Calculated properties

1. 6-atom Sb cluster supported on H-covered Ru(0001) (one full layer of H, all in fcc hollows), lowest flat-lying form: r2SCAN+rVV10 shortest Sb-Sb distance in the cluster 3.02 Å, minimum distance to surface H atoms 2.17 Å, net Bader charge of the cluster 1.49 e, net Hirshfeld spin moment of the cluster 0.0 μB, energy to detach the cluster from the support with its shape held frozen (positive if bound) 9.37 eV
2. Sb_5 cluster on a 1T-HfS$_2$ monolayer, lowest heaped or upright form: r2SCAN+rVV10 shortest Sb-Sb distance in the cluster 2.82 Å, minimum distance to surface S atoms 2.61 Å, net Bader charge of the cluster 0.70 e, net Hirshfeld spin moment of the cluster 0.0 μB, energy to detach the cluster from the support with its shape held frozen (positive if bound) 1.22 eV